Calculated properties

Ni<sub>7</sub>Pd<sub>5</sub> (Cmmm) / PET-OMat-S (machine-learned potential) / ΔE<sub>f</sub>: 0.04 eV atom⁻¹
AgAuCuSn (P2<sub>1</sub>/m) / BLYP (remark: doubtful: it includes the strain energy of another functional's geometry) / ΔE<sub>f</sub>: 0.11 eV atom⁻¹
Ga6Sn (P4/nbm) / GGA-PBEsol / ΔE<sub>f</sub>: 0.02 eV atom⁻¹
Cd2TaNbO7 (Cm) / LDA (remark: doubtful: it includes the strain energy of another functional's geometry) / ΔE<sub>f</sub>: -2.38 eV atom⁻¹
AgAlHg<sub>2</sub>S<sub>4</sub> (I-42m) / r²SCAN / ΔE<sub>f</sub>: -0.57 eV atom⁻¹
Au<sub>3</sub>Ga<sub>4</sub>Mg<sub>2</sub>Sr<sub>2</sub>Zn (Cm) / r²SCAN / ΔE<sub>f</sub>: -0.58 eV atom⁻¹
Ba<sub>2</sub>NbO<sub>6</sub>Sn (Fm-3m) / MS2 (remark: doubtful: it includes the strain energy of another functional's geometry) / ΔE<sub>f</sub>: -2.55 eV atom⁻¹
Mn5Ni (P-62m) / r²SCAN / ΔE<sub>f</sub>: 0.40 eV atom⁻¹